Calculated properties

[DFT-r2SCAN] Sr3Ni7N4 (Immm): cell volume per atom = 15.8 Å³ per atom
[DFT-r2SCAN] Y-Pd-Au compound YPd₄Au₃ (Pmma, no. 51): K_0 = 146 GPa
[DFT-r2SCAN] Cs₂KAsF₆ (Fm-3m, no. 225): calculated energy gap = 5.06 eV
[PBEsol+DMFT at 600 K, paramagnetic] pyrochlore Er₂V₂O₇ (remark: 4f moments left out; 4f levels left out): largest unscreened (instantaneous) local moment along one axis within DMFT = 1.52 Bohr magnetons, largest long-lived local moment along one axis in paramagnetic DMFT = 0.99 Bohr magnetons, PM-phase electronic gap within DMFT = 0.7 eV